{"compound": "Ga₆RuMn", "space_group": "No. 31", "method": "DFT (r2SCAN)", "theoretical band-gap energy [eV]": 0.13}
{"compound": "V₂BaO₂F₈", "space_group": "No. 2", "method": "derived from DFT (r²SCAN)", "r2SCAN mean-field band gap underlying one-shot GW [eV]": 3.98}
{"compound": "RuZrF₈", "space_group": "No. 2", "method": "r²SCAN+rVV10", "formation enthalpy [eV atom⁻¹]": -2.98}
{"compound": "MnCo2Ga5", "space_group": "R-3m", "system": "(0001) surface", "method": "DFT (r2SCAN)", "surface energy per unit area [J m⁻²]": 1.47}
{"compound": "AlLaAs₂", "space_group": "No. 14", "method": "r²SCAN+rVV10", "formation enthalpy [eV atom⁻¹]": -1.08}
{"compound": "BeO", "space_group": "P42/mnm", "method": "DD-r²SCANH", "theoretical band-gap energy [eV]": 11.30, "observed": "BeO (P63mc): band gap 10.6 eV"}
{"compound": "TaSi", "space_group": "No. 62", "method": "DFT (r2SCAN)", "theoretical density [g/cm^3]": 11.25, "energy above the convex hull of competing phases [meV atom⁻¹]": 62, "energy of cohesion [eV atom⁻¹]": 6.83, "D(EF) [per eV per atom]": 0.21}
{"compound": "SrBa₂Ge₂", "space_group": "No. 127", "method": "DFT (r2SCAN)", "formation enthalpy [eV atom⁻¹]": -0.60}
{"compound": "ordered NiSe₀.₅S₀.₅", "space_group": "No. 129", "method": "r²SCAN+rVV10", "atomic volume [Å³/atom]": 17.0}
{"compound": "FeMn₂B₂", "space_group": "No. 127", "method": "DFT (r2SCAN)", "magnetization M [μ_B/atom]": 1.31}
{"compound": "AuP", "space_group": "No. 74", "method": "r²SCAN+rVV10", "atomic volume [Å³/atom]": 20.8}
{"compound": "LiSrP", "space_group": "F-43m", "method": "DFT (r2SCAN)", "theoretical band-gap energy [eV]": 2.31}
{"compound": "MoBe2C2", "space_group": "P63/mmc", "method": "DFT (r2SCAN)", "formation enthalpy [eV atom⁻¹]": -0.24}
{"compound": "HfMgBi₂O₈", "space_group": "No. 44", "method": "r²SCAN+rVV10", "theoretical band-gap energy [eV]": 0.25}
{"compound": "MoV", "space_group": "No. 74", "method": "DFT (r2SCAN)", "formation enthalpy [eV atom⁻¹]": -0.13}
{"compound": "CdCa₃Se₄", "space_group": "No. 221", "method": "r²SCAN+rVV10", "formation enthalpy [eV atom⁻¹]": -1.90}
{"compound": "GeNbO", "space_group": "Amm2", "method": "DFT (r2SCAN)", "theoretical band-gap energy [eV]": 0.00}
{"compound": "Zr4RuSi4", "space_group": "C2/m", "system": "(001) surface", "method": "DFT (r2SCAN)", "surface energy per unit area [J m⁻²]": 1.90}
{"compound": "BaZrSe2S", "space_group": "Pnma", "method": "r²SCAN+rVV10", "formation enthalpy [eV atom⁻¹]": -2.02}
{"compound": "InGaGe2Te", "space_group": "I-4m2", "method": "r²SCAN+rVV10", "magnetization M [μ_B/atom]": 0.00}
{"compound": "NiZnLa₂S₆", "space_group": "No. 128", "method": "r²SCAN+rVV10", "theoretical band-gap energy [eV]": 0.14}
{"compound": "Bi₇CoSc", "space_group": "No. 12", "method": "r²SCAN+rVV10", "remark": "the magnetic order is undecided", "magnetization M [μ_B/atom]": 0.14}
{"compound": "SnCoY₂O₆", "space_group": "No. 157", "method": "r²SCAN+U+rVV10", "atomic volume [Å³/atom]": 13.4}
{"compound": "Sn₂SrSe₅", "space_group": "No. 33", "method": "r²SCAN+rVV10", "atomic volume [Å³/atom]": 28.1}
{"compound": "Ba₂Sr₂CaB₃O₉Cl", "space_group": "No. 20", "method": "DFT (r2SCAN)", "magnetization M [μ_B/atom]": 0.00}
{"compound": "Sb2F5", "space_group": "C2", "method": "r²SCAN+rVV10", "atomic volume [Å³/atom]": 16.2}
{"compound": "TiNa₃CsSe₄", "space_group": "No. 215", "method": "HSEsol", "theoretical Eg^dir [eV]": 3.48, "theoretical band gap in the presence of spin-orbit coupling [eV]": 3.23, "theoretical density [g/cm^3]": 2.82, "energy above the convex hull of competing phases [meV atom⁻¹]": 11}
{"compound": "Nb12Mn12Ge3Si5B4", "space_group": "P-6", "method": "DFT (r2SCAN)", "magnetization M [μ_B/atom]": 0.00}
{"compound": "Be₂Cu₂GeO₅", "space_group": "No. 11", "method": "DFT (r2SCAN)", "atomic volume [Å³/atom]": 9.1}
{"compound": "Ag₃NSeO₃", "space_group": "No. 161", "method": "hybrid DFT (HSE06)", "atomic volume [Å³/atom]": 15.7}
{"compound": "ZnFe₆", "space_group": "No. 139", "method": "DFT (r2SCAN)", "atomic volume [Å³/atom]": 12.0}
{"compound": "TcAs4", "space_group": "P-1", "method": "hybrid DFT (HSE06)", "theoretical Eg^dir [eV]": 1.08, "theoretical band gap in the presence of spin-orbit coupling [eV]": 0.95, "energy above the convex hull of competing phases [meV atom⁻¹]": 10}